First-principles data

Formula, Space group, System, Functional, Remark, Density of states within about 0.2 eV of the Fermi level [states/eV per atom]
BaAl2Sn2, P4/nmm, "(1 0 0) surface, d_slab = 10.1 Å", PBEsol, -, 0.386
HfCoAl, P-62m, "(10-10) surface, d_slab = 11.8 Å", LDA, -, 0.854
scandium monosilicide (ScSi), Pnma, "(0 0 1) surface, d_slab = 5.3 Å", WC, -, 1.196
Ba4Ag2N, P21/m, "(010) surface, 11.5 Å film", optB88-vdW, "doubtful: the cells may differ in a second way, such as a distortion that only some of them made, so their differences needn't come from the stated change", 0.830